Calculated properties

bare Si(100) slab with p(2×2) dimer buckling, surface Si atom (bonded to 3 Si, and to N of the adsorbate; 0.2 Å below the adsorbate-free surface's top heavy atom) beside intact adsorbed Sn(NMe2)4, coverage 0.85 × 10¹⁴ cm⁻² / PBEsol ΔSCF on r²SCAN+rVV10 geometries (remark: its lab check passed, but had no case like this; at best metastable, as a reacted form is lower) / BE(Si 2p3/2) relative to E_vac of the surface prior to adsorption (single-line experimental calibration) 105.01 eV / Si 2p3/2 relative binding energy (substrate line set to zero) 0.67 eV
dehydrated a-SiO₂ surface carrying free OH groups (1.4 per nm²) alongside strained, exposed Si atoms, surface Si atom (bonded to 3 O, and to Br of the adsorbate; 1.1 Å below the adsorbate-free surface's top heavy atom) beside reacted HfBr4 (split into Br3Hf (on O and Si) and Br (on Si)), coverage 0.69 × 10¹⁴ cm⁻² / HSE06 ΔSCF on r²SCAN+rVV10 geometries (remark: its lab check passed, but had no case like this; one small patch, and a learned potential made the glass; the surface is metastable, as it has a lower form; other products may be lower) / BE(Si 2p3/2) relative to E_vac of the surface prior to adsorption (single-line experimental calibration) 108.51 eV / Si 2p3/2 relative binding energy (substrate line set to zero) -0.34 eV
bare NiSi(010), in the setting Pnma, whose b is the shortest axis, surface Si atom (bonded to 4 Ni and Si, and to O of the adsorbate; 0.1 Å above the adsorbate-free surface's top heavy atom) beside intact adsorbed SOCl2, coverage 0.89 per nm² / PBEsol ΔSCF on r²SCAN+rVV10 geometries (remark: its lab check passed, but had no case like this; the thin slab distorts; the surface is metastable, as it has a lower form; at best metastable, as a reacted form is lower) / binding energy E_b of the silicon 2p3/2 level with respect to the Fermi energy after calibration to one experimental line 100.16 eV / Si 2p3/2 relative binding energy (substrate line set to zero) 0.39 eV